Simulation summary

formula; case; method; remark; IP − IP_bare (each from the bulk valence band edge and averaged over both faces) [eV]
a free-standing (112) film of 8 cation layers cut from tetragonal (P42/nmc) ZrO2; indexed on a 3.6 × 3.6 × 5.2 Å cell, with 1 H2O taken up on each face per 37 Å² cell; one-shot HSE06 on r2SCAN+rVV10 orbitals and geometries; "not checked against measurements; it may have no barrier to the lower form; sensitive to the arrangement of H; only metastable"; 1.41